Simulation summary

Calculations on AlSe (space group P6$_3$/mmc) with HSE06 yield a theoretical band gap of 1.78 eV.
With r2SCAN, we obtain for GaZr$_4$P (space group P4/mcc) a volume of 19.4 Å³/atom.
Calculations on beta-Lu$_2$Si$_2$O$_7$ with G0W0 from r2SCAN (with r2SCAN's spin-orbit coupling added) yield a theoretical least direct gap by G0W0 with spin-orbit coupling of 7.50 eV and a theoretical excess of the least direct gap over the band gap by G0W0 with spin-orbit coupling of 0.00 eV.
With HSE06, we obtain for CdZn4Te5 (space group I-4) a volume of 30.2 Å³/atom.
With fully quasi-harmonic phonons in HSE06 (with r2SCAN's k-mesh correction), we obtain for columbite-type Nb$_2$MgO$_6$ a mean linear thermal expansion at 300 K in the full quasi-harmonic approximation by HSE06 of 7.0 10⁻⁶/K.
Calculations on hexagonal perovskite MgBa$_3$Sb$_2$O$_9$ with r2SCAN yield a bulk modulus of 111 GPa.
With r2SCAN, we obtain for a RbGeIO$_6$(0001) slab (space group P312) an ionization energy of 5.14 eV.
With r2SCAN, we obtain for the (110) surface of Cs2Te3 (space group Cmc21) a surface energy of 0.15 J/m2.
Calculations on AgCdGaTe3 (space group Cm) with r2SCAN+rVV10 yield a density of 5.88 g/cm³, an energy above competing phases of 22 meV/atom and a cohesive energy of 2.86 eV/atom.
Calculations on Ni$_5$Sc (space group P6/mmm) with r2SCAN yield a shear modulus of 86 GPa and a Young's modulus of 221 GPa.
Calculations on rock salt ScAs (space group Fm$\bar{3}$m) with r2SCAN yield a shear modulus of 61 GPa and a Young's modulus of 151 GPa.
With r2SCAN+rVV10, we obtain for the (100) surface of Cd3Te2Se (space group Imm2) a surface energy of 0.39 J/m2.